Simulation summary

Formula & Space group & Theory & Result \\
\hline
NaCuHf$_2$Se$_5$ & Cmcm, no. 63 & r²SCAN & mean net atomic charge of Na from Bader analysis 0.88 e; mean net atomic charge of Cu from Bader analysis 0.27 e; mean net atomic charge of Hf from Bader analysis 2.09 e; mean net atomic charge of Se from Bader analysis -1.07 e \\
FeTeSe & Pmn2$_1$, no. 31 & r²SCAN & mean net atomic charge of Fe from Bader analysis 0.83 e; mean net atomic charge of Te from Bader analysis -0.19 e; mean net atomic charge of Se from Bader analysis -0.63 e \\
La2RhSi3 & P6/mmm & r²SCAN & mean net atomic charge of La from Bader analysis 1.52 e; mean net atomic charge of Rh from Bader analysis -1.26 e; mean net atomic charge of Si from Bader analysis -0.60 e \\
Gd2OS2 & P21/c & r²SCAN & mean net atomic charge of Gd from Bader analysis 2.02 e; mean net atomic charge of O from Bader analysis -1.38 e; mean net atomic charge of S from Bader analysis -1.33 e \\